Simulation summary

## *CH$_{3}$NH → *CH$_{3}$N + *H on TaSi$_{2}$(10-12) (Si-terminated)
rev-vdW-DF2 results
N-H bond length in the transition state (breaking bond): 1.55 Å
absolute value of the transition-state imaginary frequency, frozen slab: 1346 cm^-1
Q$_{ads}$^TS (Bader, net): -1.21 e
ZPE correction to the forward barrier: -0.24 eV

## CF$_{4}$/m-ZrO$_{2}$(-111) adsorption system, fluorinated surface with 18.0 fluorine atoms/nm², coverage 0.75 per nm², intact
HSE06-D3//r2SCAN+rVV10 results
remark: not checked against measurements; the surface is metastable, as it has a lower form
adsorption energy, defined as E(adsorbate/surface) − E(surface) − E(free adsorbate): -0.20 eV

## the aqueous cleavage of the Si-N bond of Si(NH2)(OH)2-N(SiH3)2 (a cluster model of silicon nitride) by H3PO4, 3 further explicit waters, etchant at 1 mol/L, associative path
ωB97M-V/SMD//B3LYP-D4 results
remark: this method missed its lab check
Gibbs free energy of the reactant complex relative to the separated reactants at 25 °C: -5.4 kJ mol⁻¹
relative Gibbs energy of TS1 (Si-O formation, 25 °C, separated reactants taken as zero): 2.4 kJ mol⁻¹
free energy of intermediate 1 (adduct) at 25 °C with respect to the separated reactants: -21.5 kJ mol⁻¹
free energy of the hydrogen-transfer transition state TS2 with respect to the isolated reactants at 25 °C: 26.4 kJ mol⁻¹
Gibbs free energy change from the separated reactants to the second intermediate, an adduct, at 25 °C: -4.3 kJ mol⁻¹
Gibbs free energy of TS3 (Si-N bond cleavage) relative to the separated reactants at 25 °C: 4.8 kJ mol⁻¹

## the reaction SiH2I2* → SiHI2* + H* on Ni-terminated δ-Ni2Si(100) (axes b < a < c)
rev-vdW-DF2 results
remark: this method missed its lab check; an adsorbate has partly split; it probably has a faster way to split
activation energy (E$_{a}$) relative to the adsorbed reactant state: 0.17 eV

## amorphous In-Ga-Zn-O (In:Ga:Zn = 1:3:6), Zn atom (bonded to 4 O at 1.92 to 2.13 Å), defect-free, quenched sample 4
r2SCAN with semicore states results
remark: such values missed their lab check; a learned potential made the glass
⁶⁷Zn quadrupole coupling constant (C_Q): 38.8 MHz

## CH$_{3}$ on γ-phase TiAl(110) with Al termination, 1.37 nm² cell
rev-vdW-DF2 results
work function at a coverage of 0.7 per nm²: 4.44 eV
layer-averaged Bader charge of the adsorbates at a surface density of 0.7 nm⁻²: -0.73 e

## clean Si(001)-(2×1) with a single substitutional P in the top layer, at the nearest equivalent site not directly bonded to the reaction site, reaction SiH2Cl2(g) → SiHCl2* + H* (dissociative adsorption) at the two atoms of one dimer (bare Si and bare Si), 2.36 nm² cell
transition-state theory on RPBE//r2SCAN+rVV10 results
remark: r2SCAN+rVV10 missed its lab check on barriers
decadic logarithm of the rate per available site in 1/s, from the gas phase over the barrier, at 1 Torr and 400 °C: -2.2
decadic logarithm of the rate per available site in 1/s, from the gas phase over the barrier, at 1 Torr and 600 °C: -1.3
decadic logarithm of the rate per available site in 1/s, from the gas phase over the barrier, at 1 Torr and 800 °C: -0.8
decadic logarithm of the rate per available site in 1/s, from the gas phase over the barrier, at 1 Torr and 1000 °C: -0.4

## a-In-Ga-Zn-O (In:Ga:Zn = 4:1:1) containing an H_i defect, 174-atom sample no. 5, Fermi level at the conduction band minimum, against ½H2
r²SCAN results
remark: a learned potential made the glass; not checked against measurements; corrected for the glass's own relaxation
site-minimum formation energy, charge +1: -1.50 eV

## clean (110) surface of tungsten, reaction Mo(cht)(CO)3 → C10H7MoO3* + H* (by C-H scission; Mo(cht)(CO)3 = tricarbonyl(cycloheptatriene)molybdenum) at a full inhibitor layer of acetylacetone (enol) (bound by Hacac → C5H7O2* + ½ H2; 2.7 per nm²), less one molecule per cell,, 1.48 nm² cell, gas at 10 Pa
transition-state theory on rev-vdW-DF2//r2SCAN+rVV10 results
remark: not checked against measurements; with estimated vibrations
Arrhenius activation energy at 250 °C, relative to the adsorbed state: 0.47 eV
log k (base 10, k in s⁻¹) for the surface reaction from the adsorbed state at 250 °C: 8.6
log10(k_−1/s⁻¹) for the reverse step at 250 °C: 7.3
log10 of the fraction of impinging molecules that react at 250 °C: 0.0

## aqueous cleavage of the In-O bond of In(OH)2(H2O)-OSn(OH)3 (a cluster model of an oxide of In, Ga, Zn or Sn, such as IGZO or ITO) by HCl, 3 further explicit waters, etchant at 1 mol/L, its parts already together, a path on which the metal first binds the new group
PBE0-D3(BJ)/SMD//B3LYP-D4 results
remark: this method missed its lab check; includes the metal's uptake of water; the metal may hold too few waters; forms with a further bridge, which can be much lower, were left out
Gibbs free energy of the reactant complex relative to the separated reactants at 25 °C: -109.7 kJ mol⁻¹
relative Gibbs energy of TS1 (In-Cl formation, 25 °C, separated reactants taken as zero): -79.9 kJ mol⁻¹
relative free energy of the pre-cleavage intermediate carrying a new non-aqua ligand on the metal (25 °C, sum of isolated reactants set to zero): -132.1 kJ mol⁻¹
ΔG‡(TS2) with respect to the separated reactants for In–O bond scission at 25 °C: -92.8 kJ mol⁻¹
G$_{rel}$ of the product complex (25 °C, reference: infinitely separated reactants): -99.6 kJ mol⁻¹

## a-In-Ga-Zn-O (In:Ga:Zn = 4:2:3) containing an O_i defect, at a site where it rests at charge 0 as a peroxide ion, with O bonded to Ga at 1.89 Å, Zn at 2.09 Å, and O bonded to Ga at 2.05 Å, Zn at 2.25 Å, In at 2.40 Å
HSE06 (relaxed in HSE06) results
remark: a learned potential made the glass; not checked against measurements, and a related check on crystals missed; one site in one model
(0/−1) charge transition level below the CBM: -0.13 eV
(−1/−2) charge transition level below the CBM: 1.26 eV
(0/−2) charge transition level above the VBM: 1.70 eV
(0/−1) charge transition level above the VBM: 2.40 eV
(−1/−2) charge transition level above the VBM: 1.01 eV

## molybdenum (Mo) (Im-3m, cubic), step running along the [-111] direction on the (211) facet, unreconstructed, one layer high, from the vicinal (523) surface with terraces 11.1 Å wide
LDA on rescaled PBEsol geometries results
remark: such dipoles came out smaller than the few measured ones
step-edge dipole p$_{step}$ per unit cell along the step (positive if the work function drops): -0.047 D

## interstitial N at the coincidence interface of Si-terminated NiSi2(111) with Ti-terminated TiN(111), most stable site, one solute atom per 0.88 nm², matched at 7:12 surface cells, rotated by 10.9°, TiN strained by -2.8% and -2.8%
r²SCAN results
remark: an idealized interface, with no sites tried inside the TiN
smallest N-Si spacing around the N solute: 1.72 Å
smallest N-Ti spacing around the N solute: 1.94 Å
smallest N-Ni spacing around the N solute: 2.03 Å
Bader charge of solute N: -1.96 e
Voronoi polyhedral volume of the N solute atom: 9.6 Å3

## bare Ge(100), with buckled dimers (p(2×2)), reaction MoO2Cl2 → MoO2Cl* + Cl* (dissociative adsorption), 1.28 nm² cell
transition-state theory on RPBE//r2SCAN+rVV10 results
remark: r2SCAN+rVV10 missed its lab check on barriers
log₁₀ of the first-order rate constant for reaction from the adsorbed state, in s⁻¹, at 100 °C: 8.1
log₁₀ of the first-order rate constant for reaction from the adsorbed state, in s⁻¹, at 200 °C: 9.1
log₁₀ of the first-order rate constant for reaction from the adsorbed state, in s⁻¹, at 300 °C: 9.8
log₁₀ of the first-order rate constant for reaction from the adsorbed state, in s⁻¹, at 400 °C: 10.2

## gas-phase reaction As(NMe2)3 + NH3 → As(NH2)(NMe2)2 + HNMe2
ωB97M-V//PBE0-D3(BJ) results
remark: not checked against measurements
heat of reaction at 298 K (ΔH, negative if exothermic): 10.1 kJ mol⁻¹
ΔG (298 K, 1 bar): 2 kJ mol⁻¹
ΔG (500 K, 1 bar): -4 kJ mol⁻¹
ΔG (700 K, 1 bar): -10 kJ mol⁻¹

## amorphous In-Ga-Zn-O (In:Ga:Zn = 3:1:2), In atom (bonded to 5 O; to 6 O without the defect; 2.19 Å from the defect) at an O vacancy (charge +2; the missing O was bonded to 2 In and 2 Zn; nearest metals Zn at 1.9 Å, In at 2.2 Å, In at 2.3 Å, Zn at 2.5 Å and In at 3.6 Å)
r²SCAN results
remark: not checked against measurements; a learned potential made the glass; without the cell's charged background, about 0.2 eV higher per unit of positive charge; with the core hole its sign may differ
initial-state chemical shift of the In 1s binding energy from its mean in the defect-free film: 0.28 eV
initial-state In 1s core-level shift (CLS) from the same atom's binding energy in the pristine structure: 0.38 eV

## SiFI3 adsorbed on the Si-terminated NbSi2(10-12) surface
r2SCAN+rVV10//rev-vdW-DF2 results
remark: the same calculation in rev-vdW-DF2 missed its lab check
energy of adsorption (negative = exothermic): -0.73 eV
formation energy ΔE$_{f}$ with respect to gaseous HF, SiH$_{4}$, HI and H$_{2}$: -4.06 eV

## gas-phase reaction Al(CH3)3 + SiH(OSiH3)3 → AlH(CH3)2 + Si(CH3)(OSiH3)3, second reactant: a molecular model of a hydride; surface modeled: silica
ωB97X-D3(BJ) results
internuclear separation of the reacting Al–C bond in the first reactant: 1.96 Å
MBO(Al–C) for the reacting bond in the first reactant: 1.05
Hirshfeld partial charge on the Al atom of the first reactant: 0.59 e
R_Si–H (reacting bond in reactant 2): 1.47 Å
MBO of the reacting Si–H bond in reactant 2: 0.97
Si Hirshfeld charge (reaction site, second reactant): 0.56 e

## a-InGaZnO$_{4}$ (cooling rate 3 K/ps), In atom (bonded to 5 O at 2.07 to 2.24 Å), defect-free, quenched sample 2
r2SCAN with semicore states results
remark: such values missed their lab check, which had only other elements; a learned potential made the glass
¹¹⁵In C_Q: -214 MHz

## reaction 3 Mo(s) + SiH4(g) → Mo3Si(s) + 2 H2(g)
r2SCAN+rVV10//rev-vdW-DF2 results
remark: not checked against measurements
reaction energy (electronic): -1.55 eV
Gibbs free energy of reaction at 200 °C and 1 bar partial pressure of each gas: -2.05 eV
Gibbs free energy of reaction at 300 °C and 1 bar partial pressure of each gas: -2.14 eV
Gibbs free energy of reaction at 400 °C and 1 bar partial pressure of each gas: -2.23 eV

## dissociation of adsorbed SiHOC(CH$_{3}$)(CHC(CH$_{3}$)(O)) into acac* and SiH* on Ru(0001), acac: acetylacetonate
r2SCAN+rVV10//rev-vdW-DF2 results
remark: not checked against measurements
surface reaction energy ΔE, each adsorbate in its own cell: -0.07 eV

## C dangling bond back-bonded to three Si atoms near the interface of SiO$_{2}$ on the polar faces of 4H-SiC (model 4), 0.8 Å into the 4H-SiC from interface 2, the C face, (000-1), of 4H-SiC against SiO2, total charge 0, reaction: C• + H2 → C-H + H
r2SCAN + transition-state theory with a kT/h prefactor results
remark: one path at one site in one model; the products have a lower arrangement; the same calculation in HSE06 missed its lab check
log10(k$_{rev}$/s⁻¹) with zero-point energy correction at 125 °C: 8.4
log10(k$_{rev}$/s⁻¹) with zero-point energy correction at 400 °C: 10.5

## gas-phase reaction MoCl5 + Si(OCH3)(OSiH3)3 → Mo(OSi(OSiH3)3)Cl4 + CH3Cl, second reactant: a molecular model of a methoxy group; surface modeled: silica
transition-state theory with Eckart tunneling on PW6B95-D3(BJ)//ωB97X-D3(BJ) results
remark: not checked against measurements
log10(k$_{∞}$/cm³ molecule⁻¹ s⁻¹) at 100 °C: -36.9
log10(k$_{∞}$/cm³ molecule⁻¹ s⁻¹) at 200 °C: -32.7
log10(k$_{∞}$/cm³ molecule⁻¹ s⁻¹) at 300 °C: -29.9
log10(k$_{∞}$/cm³ molecule⁻¹ s⁻¹) at 400 °C: -27.9

## clean (111) surface of copper, bis(cyclopentadienyl)ruthenium adsorbed on a full inhibitor layer of pyridine (bound by pyridine → C5H4N* + ½ H2; 4.7 per nm²), less one molecule per cell,, 1.48 nm² cell, gas at 10 Pa
transition-state theory on r2SCAN+rVV10 results
remark: not checked against measurements; with estimated vibrations
log10(θ) at adsorption-desorption equilibrium for the intact molecule, 250 °C, reactions ignored: -6.4